* Cd3BiClI2 in Pm: HSE06 hybrid DFT calculated smallest direct gap 0.645 eV
* Ga2Na2OSe3 in C2: HISS calculated smallest direct gap 3.569 eV, harmonic mean of the directional hole effective masses 1.201 m_0, G_VRH 16.52 GPa, Young's modulus (Voigt–Reuss–Hill average) 43.42 GPa, Poisson's ratio (Hill) 0.314, polycrystalline longitudinal sound velocity 3.860 km/s